optB88-vdW//r²SCAN+rVV10 predicts that (cyclopentadienyl)tris(dimethylamido)hafnium adsorbed on a full inhibitor layer of trichloro(propyl)silane (bound by Si(nPr)Cl3 + H* → SiC3H7Cl2* + HCl; 2.5 per nm²) on amorphous HfO2 with 6.7 OH per nm² (1.19 nm² cell) (remark: not checked against measurements; one patch of a glass that a learned potential made) has a molecular adsorption energy (negative if bound) of -1.08 eV.
HISS gives the oxygen dangling bond (two hafnium neighbors) with added hydrogen close to the interface of amorphous HfO2 on single-layer WSe2 (1.6 Å from interface 1 on the amorphous HfO2 side) (remark: one site in one model; a lower structure may be missing; not checked against measurements) a binding energy (positive if bound) relative to a free H atom (charge 0 before and after) of 5.18 eV, a binding energy (positive if bound) relative to a free H atom (Fermi level at the VBM of monolayer WSe2) of 4.33 eV, a binding energy (positive if bound) relative to a free H atom (Fermi level at mid-gap of monolayer WSe2) of 3.42 eV and a binding energy (positive if bound) relative to a free H atom (Fermi level at the CBM of monolayer WSe2) of 2.51 eV.
r²SCAN+rVV10 on rescaled r²SCAN geometries gives vacancy-trapped sulfur in molybdenum (Mo) (space group Im-3m) (remark: not checked against measurements) a log10 of the vacancies per host atom needed to trap half of the S (100 °C) of -81.2, a log10 of the vacancies per host atom needed to trap half of the S (400 °C) of -45.7 and a log10 of the vacancies per host atom needed to trap half of the S (800 °C) of -29.3.
rev-vdW-DF2 + harmonic transition-state theory predicts that O migration toward the interior of NiSi at its Ni/Si-terminated (111) facet (axes b < a < c, the most weakly bound atom of an adsorbed layer of 10.4 O atoms/nm² (8 per cell), with the others left on the surface, from its most stable site on the surface to that up to 2.15 Å deep) (remark: not checked against measurements; the layer reconstructs the surface, and other reconstructions may be lower; the saddle leads to a state with another adatom moved) has a log10 of the rate constant in s⁻¹ (200 °C) of -0.3, a log10 of the rate constant in s⁻¹ (300 °C) of 2.0 and a log10 of the rate constant in s⁻¹ (400 °C) of 3.7.
rev-vdW-DF2 predicts that the reaction Rh(hfac)(CO)* → Rh(hfac)* + CO* on Rh(211) (hfac: hexafluoroacetylacetonate) (remark: this method puts whole depositions too far uphill) has a reaction energy (each species adsorbed separately) of -0.17 eV.
r²SCAN gives dissolved Mg in RuAl (space group Pm-3m) (rich limits set by the pure elements or spontaneous vacancies, ignoring other compounds) (remark: this method missed its lab check; this route is in doubt) an equilibrium activation energy of diffusion by Ru vacancies, from its most stable site (Ru-rich) of 4.03 eV, an equilibrium activation energy of diffusion by Al vacancies, from its most stable site (Ru-rich) of 5.61 eV, an equilibrium activation energy of diffusion by Ru vacancies, from its most stable site (Al-rich) of 2.40 eV and an equilibrium activation energy of diffusion by Al vacancies, from its most stable site (Al-rich) of 9.67 eV.
ωB97M-V//ωB97X-D3(BJ) gives the gas-phase dissociative electron attachment e⁻ + ZnH(OEt) → ZnH + OEt⁻ (remark: not checked against measurements) a thermochemical threshold energy at 0 K of 2.11 eV.
r²SCAN gives H interstitial in amorphous InGaZnO4 (cooling rate 3 K/ps) (charge -1, with H bonded to Zn at 1.76 Å, In at 1.98 Å, Zn at 2.12 Å, and 2.52 Å from the nearest O) (remark: a learned potential made the glass; this method's wavenumbers just missed their lab check) a highest harmonic wavenumber of H of 1223 cm-1 and a Bader charge of H of -0.46 e.
r²SCAN predicts that YCu4Al8 (space group I4/mmm) (r2SCAN structure) has a mean Fermi velocity of 7.13 ×10⁵ m/s.
PBE0-D3(BJ) predicts that the gas-phase reaction Sc(SiH3)Cl2 → ScCl2 + SiH3 has a Sc-Si distance to the leaving ligand in the reactant of 2.713 Å, a total Wiberg-Mayer bond order to the leaving ligand of 0.82, a relaxed force constant of the bond that breaks of 98 N/m, a Bader charge on the leaving ligand in the reactant of -0.53 e and an electronic dissociation energy to unrelaxed fragments of 234 kJ/mol.
HSE06 + transition-state theory with a kT/h prefactor predicts that a C dangling bond (backed by three Si) near the interface of nitrided SiO2 on 4H-SiC(11-20) (0.7 Å into the 4H-SiC from interface 2, total charge 0, reaction: C• + H2 → C-H + H) (remark: one path at one site in one model; this method missed its lab check) has a log10 of the zero-point-corrected forward rate per second (at 125 °C) of 6.6, a log10 of the zero-point-corrected forward rate per second (at 400 °C) of 9.4, a log10 of the zero-point-corrected reverse rate per second (at 125 °C) of 7.1 and a log10 of the zero-point-corrected reverse rate per second (at 400 °C) of 9.7.
ωB97X-D3(BJ) predicts that gaseous SiMe(OEt)2⁻ (singlet, anion of: diethoxo(methyl)silicon) has a zero-point energy of 4.832 eV.
HSE gives the F_O-H_i associate in alpha-quartz silicon(IV) oxide (charge +1, spin 1/2, about C1 symmetry, nucleus: O with 2 Si at 1.61 to 1.62 Å, 2.48 Å from the atom with the most spin) (remark: this charge is never the stable one) a net p spin on the atom (in its PAW sphere) of 0.011 electrons.
transition-state theory on rev-vdW-DF2//r²SCAN+rVV10 predicts that the reaction O-H* + Zr(NMe2)4 → O-Zr(NMe2)3* + HNMe2 (Zr(NMe2)4 = tetrakis(dimethylamido)zirconium) on Cu native-oxide surrogate, Cu2O(100) with 5.6 bridging OH per square nanometer (at a gas pressure of 10 Pa, in a 1.43 nm² simulation cell) (remark: this method missed its lab check on sticking probabilities; a higher saddle may lie on the way; an upper limit; no saddle was found) has a log10 of the reaction probability per collision (250 °C) of 0.0.
HSE gives Ru on In's site in bixbyite In2O3 (space group Ia-3) (charge +2, spin 3/2, on the In site with 6 O at a mean 2.18 Å, about S6 symmetry, nucleus: O with 1 Ru at 1.96 Å and 3 In at 2.24 to 2.33 Å, 1.96 Å from the atom with the most spin, mean of 6 alike) an isotropic ¹⁷O hyperfine coupling a of -2.56 MHz, an axial ¹⁷O hyperfine coupling b (A∥ = a + 2b) of 3.49 MHz, a quadrupole coupling eQVzz/h of ¹⁷O of -3.90 MHz, a field-gradient asymmetry η of 0.35, a net spin on the atom (in its Voronoi cell) of 0.097 electrons and a net s spin on the atom (in its PAW sphere) of 0.001 electrons.
r²SCAN with a full core hole predicts that an O atom (of a hydroxyl; neighbours Ga at 1.84 Å (which has 4 O), Ga at 1.87 Å (5 O); H at 1.006 Å; 1.01 Å from the defect) at interstitial H (charge +1; as a hydroxyl; nearest metals Ga at 2.3 Å, Ga at 2.4 Å, Ga at 2.4 Å, Ga at 2.8 Å and Ga at 3.0 Å) in amorphous form of Ga2O3 (1 eV smearing, energy calibration from the experimental ZnO peak position) (remark: such values missed their lab check; a learned potential made the glass) has an onset of the O K-edge absorption (where the cross-section reaches 0.25 Mb) of 534.29 eV, a centroid of the O K-edge absorption (over 528 to 548 eV) of 540.04 eV, a peak energy of the O K-edge absorption (1st of 2 peaks) of 537.5 eV and a peak energy of the O K-edge absorption (2nd of 2 peaks) of 540.3 eV.
ωB97M-V//ωB97X-D3(BJ) gives gaseous Ni(OMe)⁺ (cation of: methoxonickel) a ground-state spin multiplicity of 3.
LDA on r²SCAN+rVV10 geometries predicts that (001)-oriented polar orthorhombic Hf0.5Zr0.5O2 (space group Pca2_1) between short-circuited (110)-oriented tungsten electrodes (8-cation-plane ordered alloy film, ε_biaxial = +1%, W (bcc) strained to match, abrupt contacts, single-domain state, P vs. cubic fluorite) (remark: the same calculation in HSE06 missed its lab check) has an electron barrier (interface that the polarization points away from) of 1.29 eV, an electron barrier (interface that the polarization points toward) of 1.55 eV, a hole barrier (interface that the polarization points away from) of 2.68 eV and a hole barrier (interface that the polarization points toward) of 2.42 eV.
PBEsol + Boltzmann transport with a constant mean free path predicts that TiGeSb (space group P4/nmm) (r²SCAN geometry) (remark: not checked against measurements) has a transverse orbital magnetoresistance Δρ/ρ (averaged over three axes, with field times mean free path at 100 T nm) of 1.1 %, a transverse orbital magnetoresistance Δρ/ρ (averaged over three axes, with field times mean free path at 1000 T nm) of 38 %, a longitudinal orbital magnetoresistance Δρ/ρ (averaged over three axes, with field times mean free path at 100 T nm) of 0.51 % and a longitudinal orbital magnetoresistance Δρ/ρ (averaged over three axes, with field times mean free path at 1000 T nm) of 14 %.
RPBE//r²SCAN+rVV10 predicts that the etch step *WO2 + *Cl → WO2Cl(g) (the W is an adatom, and takes Cl from the terrace) on W(110) with 3.5×10¹⁴ Cl/cm² on its terrace (1.13 nm² slab cell) (remark: not checked against measurements; a higher saddle may lie on the way; the open-shell product is less sure) has an overall barrier (largest rise from any state to a later one, desorption included) of 4.08 eV.
CCSD(T)//ωB97X-D3(BJ) gives the process LiH(g) + e⁻ → Li(g) + H⁺(g) + 2e⁻ (remark: not checked against measurements) a thermochemical threshold energy at 0 K of 16.00 eV.
HISS predicts that regular Ga–O bond near the interface between amorphous In3GaZn2O8 and amorphous Al2O3 on top of it (0.4 Å into the amorphous Al2O3 from interface 1, total charge 0, reaction: Ga-O + NH3 → Ga-NH2 + H-O) (remark: one path at one site in one model; a doubtful saddle; no saddle lies above both ends; not checked against measurements) has an energy of the transition state relative to the neutral site alone and NH3 in the gas of 1.83 eV.
r²SCAN+rVV10//rev-vdW-DF2 predicts that the reaction NH2* + O* → NH* + OH* on Al-terminated Al3Ti(110) (remark: not checked against measurements) has a reaction energy (each species adsorbed separately) of 0.58 eV.
transition-state theory on rev-vdW-DF2//r²SCAN+rVV10 predicts that the reaction N-[C3H7Cl2Si]* + MoO2Cl2 → N-MoOCl2(O[C3H7Cl2Si])* at a full inhibitor layer of trichloro(propyl)silane (bound by Si(nPr)Cl3 + H* → SiC3H7Cl2* + HCl; 2.6 per nm²) on amorphous Si3N4, surface groups: 4.3 NH2/nm² + 4.3 NH/nm² (at a gas pressure of 10 Pa, in a 1.16 nm² simulation cell) (remark: not checked against measurements; its edge-sharing tetrahedra may be unusually reactive; one patch of a glass that a learned potential made; the slab has a lower form; the top may be a constrained point on the way into the layer; with estimated vibrations) has a log10 of the rate constant of the reaction from the adsorbed state in s⁻¹ (400 °C) of -4.9.
r²SCAN predicts that an O atom (bonded to 1 In and 3 Zn at 1.94 to 2.14 Å) in non-crystalline In–Ga–Zn oxide with [In]:[Ga]:[Zn] = 1:3:2 (pristine, quenched model 2) (remark: such values missed their lab check; a learned potential made the glass) has a quadrupole coupling C_Q of ¹⁷O of -2.63 MHz and a field-gradient asymmetry η of 0.58.
r²SCAN+rVV10 gives non-polar orthorhombic (Pbcn) Hf0.75Zr0.25O2 with uncompensated vacancies on 1.56% of the O sites (unstressed, disorder represented by a single Hf24Zr8O63 quasirandom cell) (remark: not checked against measurements) a shortest edge of the pseudocubic cell of 4.953 Å, a middle edge of the pseudocubic cell of 5.179 Å and a longest edge of the pseudocubic cell of 5.653 Å.
r²SCAN predicts that a Zn atom (bonded to 4 O; 2.36 Å from the defect) at interstitial H (charge -1; as H on metal; nearest metals Zn at 1.6 Å, Zn at 1.9 Å, Zn at 2.4 Å, Zn at 2.4 Å and Zn at 2.9 Å) in amorphous In-Zn oxide (In:Zn = 1:5) (remark: such values missed their lab check; a learned potential made the glass; usually not the lowest form at this charge) has a quadrupole coupling C_Q of ⁶⁷Zn of 23.6 MHz and a field-gradient asymmetry η of 0.38.
optB88-vdW//rev-vdW-DF2 predicts that the dissociation of adsorbed Ir(acac)3 into adsorbed Ir(CH3C(O)CC(CH3)O)(acac)2 and adsorbed H on Ir(111) (acac: acetylacetonate) (remark: this method puts whole depositions too far uphill) has a reaction energy (each species adsorbed separately) of -0.90 eV.
RPBE ΔSCF on r²SCAN+rVV10 geometries gives a Si atom (bonded to H and 3 C) of intact adsorbed SiHMe3 on adsorbate-free Ru(0001) (surface concentration Γ = 0.99 nm⁻²) (remark: its lab check passed, but had no case like this; at best metastable, as a reacted form is lower) a core-level Si 2p3/2 binding energy (from the Fermi level, calibrated to one measured line) of 100.16 eV.
LC-ωPBE-D3(BJ)/SMD//B3LYP-D4 gives the aqueous cleavage of the Zr-N bond of ZrF3-NHZr(OH)3 (a cluster model of the oxidised surface of a nitride of Zr) by acid hydrolysis with H3O⁺ (3 further explicit waters, etchant at 1 mol/L, hydrolysis) (remark: this method missed its lab check; the change with temperature is unreliable; the metal has fewer neighbors than in many solids, so may react far more easily than its film; the metal may hold too few waters; ωB97M-V's barriers on metals are below measured ones; forms with a further bridge, which can be much lower, were left out) a log10 of the Eyring rate per bond in s⁻¹ (80 °C, 1 mol/L of etchant) of 3.8 and a log10 of the Eyring rate per bond in s⁻¹ (160 °C, 1 mol/L of etchant) of 5.5.
r²SCAN-D4/SMD//B3LYP-D4 predicts that the aqueous cleavage of the Si-O bond of SiF3-OAs(OH)2 (a cluster model of arsenic-doped oxide) by HF with H3O⁺ (extra explicit H2O: 3, etchant: 1 mol/L, preassociated, mechanism: associative) (remark: this method missed its lab check; the change with temperature is unreliable) has a log10 of the Eyring rate per bond in s⁻¹ (80 °C, 1 mol/L of preassociated etchant) of 7.1.
HSE predicts that Al,F-codoped polar orthorhombic ZrO2 (Pca2₁) with Al on 3.12% of cation sites and F on 1.56% of anion sites (zero stress, single Zr31AlO63F SQS, single domain, axis 1 ∥ long axis, axis 3 ∥ P (fluorite reference)) (remark: not checked against measurements) has an elastic constant C44 of 86 GPa, an elastic constant C55 of 74 GPa and an elastic constant C66 of 112 GPa.